Q: What does BEEF-vdW on rev-vdW-DF2 geometries give for an ordered monolayer of the sulfonic acid C4H10O3S (R-SO3H → RSO3* + ½ H2, R = butyl) on bare Pt(111) surface (Γ = 5 molecules nm⁻², 1/cell) (remark: this kind of calculation missed its lab check; such changes were mostly too negative; includes a rearrangement of the surface)?
A: The change in work function on coating is -2.27 eV.

Q: What does rev-vdW-DF2 on r2SCAN+rVV10 geometries give for one Cd atom on free-standing monolayer 1H-MoTe2 with two Te vacancies, one in each face and as close as they can be (remark: the same calculation in r2SCAN+rVV10 missed its lab check; may not be converged)?
A: The energy relative to the free atom (at the transition state for passing through) is 0.71 eV and the energy relative to an adatom on the pristine sheet (at the transition state for passing through) is 0.87 eV.

Task: estimate the r2SCAN on r2SCAN+rVV10 geometries result for intact adsorbed SiHMe3 on clean β-Si<sub>3</sub>N<sub>4</sub>(0001) surface (adsorbed at an areal density of 0.67/nm²) (remark: the surface is metastable, as it has a lower form; at best metastable, as a reacted form is lower).
Answer: shift of the vacuum level by the adsorbate (relative to the adsorbate-free surface) -0.92 eV

Task: estimate the r2SCAN result for an O atom (bonded to 2 In and 1 Ga; 2.90 Å from the defect) at an O vacancy holding one H (charge +1; as H on metal; the missing O was bonded to 1 In and 2 Ga; nearest metals Ga at 1.9 Å, In at 2.3 Å, Ga at 2.8 Å, In at 3.5 Å and In at 3.6 Å) in amorphous In-Ga oxide (In:Ga = 1:1) (remark: not checked against measurements; a learned potential made the glass; without the cell's charged background, about 0.2 eV higher per unit of positive charge; with the core hole its sign may differ).
Answer: initial-state O 1s binding-energy shift (relative to its element's mean in the defect-free film) 0.20 eV and initial-state O 1s binding-energy shift (relative to the same atom without the defect) -0.09 eV

Task: estimate the HSE06 result for a Ti–Al defect pair (Ti<sub>Hf</sub>–Al<sub>Hf</sub>) in monoclinic HfO<sub>2</sub> (charge 0, spin 1/2, about C1 symmetry, nucleus: O with 3 Hf at 2.02 to 2.16 Å, 2.97 Å from the atom with the most spin) (remark: a lower, rearranged state exists).
Answer: isotropic ¹⁷O hyperfine coupling a -3.06 MHz, axial ¹⁷O hyperfine coupling b (A∥ = a + 2b) -3.58 MHz, quadrupole coupling eQVzz/h of ¹⁷O -0.87 MHz, field-gradient asymmetry η 0.50, net spin on the atom (in its Voronoi cell) 0.019 electrons and net s spin on the atom (in its PAW sphere) 0.001 electrons

Task: estimate the HSE06 result for In-site Fe with added H close to the a-HfO<sub>2</sub>/a-In<sub>2</sub>O<sub>3</sub> interface (3.0 Å deep in a-In<sub>2</sub>O<sub>3</sub>, measured from interface 1) (remark: one site in one model; this method missed its lab check).
Answer: isotropic Fe-57 hyperfine coupling of the atom with the most spin (charge state +2) -10.7 MHz

Task: estimate the r2SCAN on PBEsol geometries result for randomly placed In atoms on Mo sites in Mo (Im-3m) (3.0 per 100 lattice sites).
Answer: density of states at the Fermi level 0.53 states/(eV atom)

Task: estimate the HSE06 result for an O vacancy holding one H in amorphous Sn-Zn oxide (Sn:Zn = 1:2) (Fermi level at the conduction band minimum, against ½O2 and ½H2) (remark: a learned potential made the glass; not checked against measurements; some of its traps are shallow in r2SCAN, and may ionise in a larger cell).
Answer: standard deviation over sites of the formation energy (charge -1) 0.54 eV

Task: estimate the optB88-vdW//rev-vdW-DF2 result for SiH<sub>3</sub>N(CH<sub>3</sub>)<sub>2</sub>(ads) on (Ni,Si)-terminated NiSi(111) with Cl preadsorbed at 6.9 nm⁻² (simulation cell of 1.16 nm² in the surface plane) (remark: the same calculation in rev-vdW-DF2 missed its lab check on clean surfaces).
Answer: adsorption energy (negative if bound) -0.81 eV

Q: What does BEEF-vdW on rev-vdW-DF2 geometries give for an ordered monolayer of the phosphonic acid C6H2F5O3P (R-PO(OH)2 → RPO3H* + H*, R = pentafluorophenyl, H* on a surface anion) on bare monoclinic ZrO2(-111) (2.25 molecules per nm², 1 per cell) (remark: not checked against measurements; protons moved, so the layer isn't quite the equation's product)?
A: The reaction energy per molecule (from the uncoated surface and the gas, negative if favourable) is -3.12 eV.

Q: What does r2SCAN+rVV10 give for SnGeSSe in SnS-type monolayer form, Ge and Se up, Sn and S down (uniform switching path, fixed lattice constants) (remark: not checked against measurements)?
A: The switching barrier is 253.68 meV per 4-atom cell.

Task: estimate the r2SCAN on PBEsol geometries result for tantalum atoms randomly occupying iridium lattice sites in Ir (Fm-3m, no. 225) (concentration of 5.8 per 100 host sites).
Answer: rough share of the projected density of states at the Fermi level (on Ir) 97 % and rough share of the projected density of states at the Fermi level (on Ta) 3 %

Q: What does HSE06 on r2SCAN geometries give for an O atom (bonded to 1 Ga and 3 Zn; 2.68 Å from the defect) at an O vacancy (charge 0; the missing O was bonded to 1 Ga and 3 Zn; nearest metals Zn at 1.4 Å, Ga at 1.7 Å, Zn at 2.5 Å, Zn at 2.7 Å and Zn at 2.8 Å) in amorphous oxide of Ga and Zn in the atomic ratio 1:2 (remark: such values missed their lab check; a learned potential made the glass)?
A: The quadrupole coupling C_Q of ¹⁷O is -1.27 MHz.

Q: What does ωB97M-V//ωB97X-D3(BJ) give for the gas-phase ligand exchange Rh(EtCp)(cod) + Al(CH3)3 → Rh(CH3)(cod) + Al(EtCp)(CH3)2 (cod: 1,5-cyclooctadiene) (remark: not checked against measurements)?
A: The transition-state enthalpy at 298 K (relative to the separated reactants, singlet path, step 1 of 2) is 76.9 kJ/mol.

Task: estimate the B2GP-PLYP-D3(BJ)//ωB97X-D3(BJ) result for gaseous Ti(OMe)3(OSiMe3) (name: trimethoxo(trimethylsiloxo)titanium) (remark: not checked against measurements).
Answer: vertical ionization energy 9.55 eV, adiabatic ionization energy 8.62 eV, adiabatic electron affinity 0.32 eV and anion vertical detachment energy 1.18 eV

Task: estimate the LAK ΔSCF on r2SCAN geometries result for a Ga atom (neighbours O at 1.82, 1.82, 1.82 and 1.95 Å; nearest metal Ga at 3.00 Å; 2.41 Å from the defect) at interstitial H (charge +1; as a hydroxyl; nearest metals Ga at 2.4 Å, Ga at 2.4 Å, Ga at 2.4 Å, Ga at 2.5 Å and Ga at 2.9 Å) in amorphous oxide of Ga and Zn in the atomic ratio 5:1 (remark: not checked against measurements; a learned potential made the glass; without the cell's charged background, about 0.2 eV higher per unit of positive charge).
Answer: core-level Ga 2p binding-energy shift (relative to its element's mean in the defect-free film) 0.47 eV

Q: What does PBEsol give for the band of the Mo-C stretch of C bonded to Mo and O (one mode per cell) at the reacting site after the step Mo(CO)6 → Mo(CO)5* + CO on SiO<sub>2</sub>(101) (α-cristobalite, 4.9 single silanols/nm²) (lateral cell size 1.6 nm²) (remark: such values missed their lab check in r2SCAN+rVV10; the product may have lower forms)?
A: The harmonic wavenumber is 492 cm-1.

Task: estimate the RPBE-D3//r2SCAN+rVV10 result for Ta(NMe2)5 adsorbed on hydroxylated wurtzite ZnO(10-10), with 3.0 terminal OH, 3.0 bridging OH and 3.0 H2O per nm² (coverage 0.75 per nm², intact) (remark: not checked against measurements; the gap nearly closes, so it's sensitive to the cell and method; at best metastable, as a reacted form is lower in r2SCAN+rVV10).
Answer: adsorption energy (negative if bound) -0.92 eV

Task: estimate the r2SCAN on r2SCAN+rVV10 geometries result for the reaction Ge-Se + HCl → Ge-Cl + H-Se of one molecule with one Ge-Se bond in amorphous phase of GeSe<sub>2</sub> (attack at the Ge of one GeSe4 unit, 2.38 Å bond taken as typical, leaving Se shared by 2 Ge with a bridging angle of 80°) (remark: not checked against measurements; a learned potential made the glass).
Answer: energy of the molecule beside the bond before it reacts (relative to the free gas and the empty glass) -0.18 eV

Task: estimate the r2SCAN+rVV10 result for a shorted MIM capacitor with a wurtzite Al<sub>0.67</sub>Sc<sub>0.33</sub>N(0001) dielectric and Mo(110) electrodes (8 cation planes thick, ordered alloy with zigzag chains of the rarer cation, bcc Mo strained to fit the film, abrupt single-domain model, with 1/3 N removed for each outermost cation at its top interface, polarized toward the top interface, planes counted from the interface that the polarization points away from) (remark: not checked against measurements).
Answer: out-of-plane polar cation-anion offset in cation plane 7 0.51 Å

Q: What does r2SCAN give for an In atom (bonded to 6 O; 3.48 Å from the defect) at an O vacancy holding two H (charge 0; as two H on metals; the missing O was bonded to 4 Zn; nearest metals Zn at 1.7 Å, Zn at 2.0 Å, Zn at 2.1 Å, Zn at 2.6 Å and In at 3.1 Å) in amorphous In-Zn oxide (In:Zn = 1:5) (remark: not checked against measurements; a learned potential made the glass; with the core hole its sign may differ)?
A: The initial-state In 1s binding-energy shift (relative to its element's mean in the defect-free film) is -0.29 eV and the initial-state In 1s binding-energy shift (relative to the same atom without the defect) is -0.02 eV.

Q: What does r2SCAN give for a vacancy–C defect pair (V<sub>Ge</sub>–C<sub>Si</sub>) in zinc-blende GeSi (ordered alloy, total magnetic moment 0 μB for q = 0 and 1 μB for q = -1) (remark: the same atoms are lower as another defect; the spin is unsure; may be a broken-symmetry spin state; from an extrapolated curve; such values missed their lab check)?
A: The relaxation energy (charge 0, from the geometry of charge -1) is 0.20 eV, the Huang Rhys factor (charge 0, from the geometry of charge -1) is 17, the relaxation energy (charge -1, from the geometry of charge 0) is 0.30 eV and the Huang Rhys factor (charge -1, from the geometry of charge 0) is 20.

Task: estimate the rev-vdW-DF2 result for a single Zn adatom on 1L-MoSe<sub>2</sub> (no reaction with the surface) (remark: the same calculation in r2SCAN+rVV10 missed its lab check).
Answer: binding energy against the free atom (positive if bound) 0.16 eV

Task: estimate the r2SCAN result for an O atom (bonded to 1 In and 2 Ga; to 2 In and 2 Ga without the defect; 3.68 Å from the defect) at an O vacancy holding two H (charge +2; as one H on metal and a hydroxyl; the missing O was bonded to 1 In and 2 Ga; nearest metals Ga at 1.8 Å, Ga at 2.0 Å, In at 2.6 Å, In at 3.3 Å and In at 3.3 Å) in amorphous oxide of In and Ga in the atomic ratio 2:1 (remark: such values missed their lab check; a learned potential made the glass; includes a lasting rearrangement of the glass).
Answer: quadrupole coupling C_Q of ¹⁷O -3.32 MHz and field-gradient asymmetry η 0.84